CuRaKF₆ (P312, trigonal) by r2SCAN meta-GGA -> Cu-projected spin moment magnitude from a calculation with spin-orbit coupling 1.22 Bohr magnetons
K2MoCl2F4 (C2/m) by r²SCAN+U -> F 2p electron count per atom (filled states) 5.6, occupied F 2p band centre relative to the VBM -4.11 eV
ScFeGa (Imma) by r2SCAN meta-GGA -> partial DOS of Sc 3d states at EF per eV and Sc atom 0.78, partial DOS of Fe 3d states at EF per eV and Fe atom 0.64, partial DOS of Ga 4s states at EF per eV and Ga atom 0.020, partial DOS of Ga 4p states at EF per eV and Ga atom 0.23
RbFeC₂O₆ (R3̄, rhombohedral) by r²SCAN+U -> minimum C–O interatomic distance 1.28 Å, minimum Fe–O interatomic distance 2.02 Å, minimum Rb–O interatomic distance 2.86 Å
BaSrMgSn (F-43m) by HSE06 hybrid DFT -> bandgap calculated with spin–orbit coupling (SOC) 0.00 eV
Hf3Ge2P (Immm) by r2SCAN meta-GGA -> average QTAIM atomic volume of Hf 14.1 Å3, average QTAIM atomic volume of Ge 24.6 Å3, average QTAIM atomic volume of P 23.5 Å3
AlAgBrCl₃ (P1, triclinic) by r²SCAN+rVV10 -> formation enthalpy -1.33 eV/atom
Ca4O3F2 (C2/m) by r2SCAN meta-GGA -> formation enthalpy -3.48 eV/atom
Pt₅NbMg₄ (P4/mmm, tetragonal) by r2SCAN meta-GGA -> shear elastic modulus 73.0 GPa, modulus of elasticity in tension 189 GPa, Poisson coefficient 0.29, theoretical density 12.4 g/cm³, bulk modulus of elasticity 151 GPa, A^U 0.73
GaPtCa (P6₃/mmc, hexagonal) by r2SCAN meta-GGA -> partial DOS of Ca 3d states at EF per eV and Ca atom 0.38, partial DOS of Pt 5d states at EF per eV and Pt atom 0.28, partial DOS of Ga 4s states at EF per eV and Ga atom 0.069, partial DOS of Ga 4p states at EF per eV and Ga atom 0.90
Mn3SnO8 (P63mc) by HSE06 hybrid DFT -> largest unsigned sphere-projected magnetic moment among manganese sites 2.67 Bohr magnetons
Au₃IrLa₂Ge₄ (P4mm, tetragonal) by r2SCAN meta-GGA -> shear elastic modulus 41.5 GPa, modulus of elasticity in tension 111 GPa, Poisson coefficient 0.34, theoretical density 11 g/cm³, bulk modulus of elasticity 115 GPa, A^U 0.15
MnCr2TiSe6 (R3) by r2SCAN meta-GGA -> bulk modulus 76 GPa
YScNiCu (Amm2) by r2SCAN meta-GGA -> abs(CQ) for Cu 25.1 MHz, frequency of the uppermost Cu NQR line 14.4 MHz
C₁₀H₁₁Br₃N₄NiO (P1̄, triclinic) by r²SCAN+rVV10 -> average QTAIM atomic volume of Ni 9.6 Å3, average QTAIM atomic volume of C 9.9 Å3, average QTAIM atomic volume of O 16.6 Å3, average QTAIM atomic volume of N 13.2 Å3, average QTAIM atomic volume of H 5.6 Å3, average QTAIM atomic volume of Br 38.4 Å3
FeBiO₄ (Cmmm, orthorhombic) by r²SCAN+U -> energy separation to the next valence band of the same spin 0.06 eV
Pt₂Pd₃Fe₂ (C2/m, monoclinic) by r2SCAN meta-GGA -> μ0M 0.96 T, spin polarization P at the Fermi energy -63 %
CrFe₃Zn₂O₈ (R3̄m, rhombohedral) by HSE06 hybrid DFT -> largest unsigned sphere-projected magnetic moment among iron sites 4.05 Bohr magnetons, largest unsigned sphere-projected magnetic moment among chromium sites 2.47 Bohr magnetons, largest unsigned sphere-projected magnetic moment among oxygen sites 0.30 Bohr magnetons
CrGaCdO₄ (Imma, orthorhombic) by r²SCAN+U -> CBM effective mass 0.33 m_0
Au₄AgBa₂Ge₃ (P4̄m2, tetragonal) by r2SCAN meta-GGA -> average QTAIM atomic volume of Ba 25.3 Å3, average QTAIM atomic volume of Ag 20.0 Å3, average QTAIM atomic volume of Au 25.3 Å3, average QTAIM atomic volume of Ge 19.6 Å3
RuBiO₅ (P1, triclinic) by r²SCAN+rVV10 -> largest spin magnetic moment in an atom-centered sphere 0.43 Bohr magnetons
MnHCl₄ (C2/c, monoclinic) by HSE06 hybrid DFT -> calculated minimum direct band gap 1.69 eV
CaNiSiO4·H2O (Cc) by HSE06 hybrid DFT -> largest unsigned sphere-projected magnetic moment among nickel sites 1.67 Bohr magnetons
Y3Rh9Si2Bi3 (P-62m) by r2SCAN meta-GGA -> DOS at the Fermi level (SOC included) 0.44 per eV per atom
Ti₂MnBa₃O₈ (P3̄m1, trigonal) by r²SCAN+U -> mean net atomic charge of Ba from Bader analysis 1.58 e, mean net atomic charge of Mn from Bader analysis 1.56 e, mean net atomic charge of Ti from Bader analysis 2.19 e, mean net atomic charge of O from Bader analysis -1.34 e
YMg6Cu6 (Immm) by r2SCAN meta-GGA -> reflectance at 450 nm 49 %, reflectance at 550 nm 69 %, reflectance at 633 nm 78 %, reflectance at 650 nm 79 %
Pa₂ScTl₃Te₆ (C2/m, monoclinic) by HSE06 hybrid DFT -> calculated electronic band gap 0.00 eV
ZnNa₆Br₆Cl₂ (Fm3̄m, cubic) by HSE06 hybrid DFT -> calculated electronic band gap 4.75 eV
InLaCs₂Br₆ (P2₁/c, monoclinic) by r²SCAN+rVV10 -> cell volume per atom 40.6 Å³ per atom
Heusler InAg₂Li by r2SCAN meta-GGA -> interband ε2 at 3 eV 14, interband ε2 at 5 eV 4.4
Cr₂PSe₆ (P3̄1m, trigonal) by r²SCAN+rVV10 -> Cr 3d electron count per atom (filled states) 4.8, occupied Cr 3d band center relative to the Fermi level -1.88 eV, P 3p electron count per atom (filled states) 2.9, Se 4p electron count per atom (filled states) 4.4, occupied Se 4p band center relative to the Fermi level -2.62 eV
Sc₂BaF₈ (C2, monoclinic) by r2SCAN meta-GGA -> C11 81.7 GPa, C12 36.1 GPa, C13 26.8 GPa, C22 74.5 GPa, C23 35.3 GPa, C33 84.8 GPa